DFT results

indium gallium zinc oxide [R3m], Na incorporated on the Ga sublattice (Na_Ga), ordered model, charge -2, no free-carrier scattering, 1e20 defects/cm³ by PBEsol (partly with r²SCAN force constants) + T-matrix and Boltzmann transport (remark: the same calculation in r2SCAN missed its lab check on dopants that give free carriers; the defect's scattering is probably a little low; the real, disordered material conducts heat much less well) -> phonon thermal conductivity parallel to the c-axis at T = 300 K 14.6 W/(m·K)